| formula | symmetry | theory | formation energy [eV/atom] |
|---|---|---|---|
| MgAuInS2 | P21/m | r2SCAN+rVV10 | -0.91 |